{"formula": "Li2IrSb", "sg": "F-43m", "xc": "r2SCAN+rVV10, from the optical spectrum", "ħω_p (Drude) [eV]": 6.52}
{"formula": "Na3BaNiBi5", "sg": "P4/nmm", "xc": "r2SCAN, from the optical spectrum", "ħω_p (Drude) [eV]": 6.00}
{"formula": "C10H2F3", "sg": "Amm2", "xc": "r2SCAN, from the optical spectrum", "ħω_p (Drude) [eV]": 3.37}
{"formula": "MgAl2Zr7N11", "sg": "Cm", "case": "wavelength: 555, thickness: 200", "xc": "r2SCAN, from the optical spectrum", "ħω_p (Drude) [eV]": 2.90}
{"formula": "Li13Mg3Pd5Ge5Te3", "sg": "R3m", "case": "wavelength: 633, thickness: 10", "xc": "PBEsol, from the optical spectrum", "ħω_p (Drude) [eV]": 3.64}
{"formula": "Mg4Ga2SiB2", "sg": "P-6m2", "xc": "r2SCAN, from the optical spectrum", "ħω_p (Drude) [eV]": 7.70}
{"formula": "PtAuTe4", "sg": "P-3m1", "xc": "r2SCAN+rVV10, from the optical spectrum", "ħω_p (Drude) [eV]": 4.29}
{"formula": "BiTe", "sg": "R-3m", "xc": "r2SCAN+rVV10, from the optical spectrum", "ħω_p (Drude) [eV]": 10.47}
{"formula": "TbSb", "sg": "Fm-3m", "xc": "r2SCAN+rVV10, from the optical spectrum", "ħω_p (Drude) [eV]": 2.44}
{"formula": "K6AlO3", "sg": "P-1", "case": "wavelength: 633, thickness: 10", "xc": "r2SCAN, from the optical spectrum", "ħω_p (Drude) [eV]": 1.98}
{"formula": "TbRe2", "sg": "P63/mmc", "xc": "r2SCAN, from the optical spectrum", "ħω_p (Drude) [eV]": 3.96}
{"formula": "Li2ScZr4Se8", "sg": "C2/m", "xc": "r2SCAN, from the optical spectrum", "ħω_p (Drude) [eV]": 3.41}
{"formula": "CaAg7Al5", "sg": "Imm2", "xc": "r2SCAN, from the optical spectrum", "ħω_p (Drude) [eV]": 4.39}
{"formula": "Zn2Al7Zr21N33", "sg": "Cm", "case": "wavelength: 555, thickness: 200", "xc": "r2SCAN, from the optical spectrum", "ħω_p (Drude) [eV]": 2.80}
{"formula": "MgSc5Ti13N20", "sg": "P1", "case": "wavelength: 633, thickness: 10", "xc": "r2SCAN, from the optical spectrum", "ħω_p (Drude) [eV]": 3.03}
{"formula": "Ca2YC6", "sg": "C2/m", "xc": "r2SCAN, from the optical spectrum", "ħω_p (Drude) [eV]": 2.89}
{"formula": "Bi2InO6", "sg": "P42/mnm", "xc": "r2SCAN+rVV10, from the optical spectrum", "ħω_p (Drude) [eV]": 2.57}
{"formula": "WO2F", "sg": "P3121", "xc": "r2SCAN, from the optical spectrum", "ħω_p (Drude) [eV]": 4.20}
{"formula": "Hf24N23", "sg": "P31m", "case": "wavelength: 633, thickness: 10", "xc": "r2SCAN, from the optical spectrum", "ħω_p (Drude) [eV]": 3.29}
{"formula": "SrMg3Hg2", "sg": "P6/mmm", "xc": "r2SCAN, from the optical spectrum", "ħω_p (Drude) [eV]": 5.31}
{"formula": "Sr7LaBi6Br2", "sg": "P4/mmm", "xc": "r2SCAN+rVV10, from the optical spectrum", "ħω_p (Drude) [eV]": 2.31}
{"formula": "Ca2BiMnSe4", "sg": "P4/mmm", "case": "wavelength: 633, thickness: 10", "xc": "r2SCAN+rVV10, from the optical spectrum", "ħω_p (Drude) [eV]": 4.92}
{"formula": "MgCuSn", "sg": "Pnma", "xc": "r2SCAN, from the optical spectrum", "ħω_p (Drude) [eV]": 5.79}
{"formula": "LiMg4HgSi", "sg": "P4/mmm", "case": "wavelength: 200, thickness: 10", "xc": "r2SCAN, from the optical spectrum", "ħω_p (Drude) [eV]": 4.12}